Computed values

r²SCAN predicts that Sc6In2ON (Fm-3m) has an average net Bader charge per Sc atom of 1.41 e, an average net Bader charge per In atom of -2.37 e, an average net Bader charge per O atom of -1.60 e and an average net Bader charge per N atom of -2.12 e.
r²SCAN gives Sc6NbAl5 (Immm) a G of 48.0 GPa, a Young's modulus of 121 GPa, a ν of 0.26, a mass density of 3.51 g/cm³, a bulk modulus B of 85.2 GPa and a universal anisotropy index (5G_V/G_R + K_V/K_R − 6) of 2.7.
r²SCAN predicts that tetragonal CuAuZn₂ (I4/mmm, #139) has an imaginary dielectric function ε_2 (interband only) at 0.5 eV of 46, an imaginary dielectric function ε_2 (interband only) at 0.75 eV of 21, an imaginary dielectric function ε_2 (interband only) at 1 eV of 8.4, an imaginary dielectric function ε_2 (interband only) at 1.25 eV of 5.9, an imaginary dielectric function ε_2 (interband only) at 1.5 eV of 4.8 and an imaginary dielectric function ε_2 (interband only) at 2 eV of 6.0.
r²SCAN predicts that cubic NdCu₄Ag (F4̄3m, #216) has a colour parameter L* of 80, a CIELAB a* of -2, a CIE 1976 b* coordinate of 5 and a C* (CIELAB color) of 5.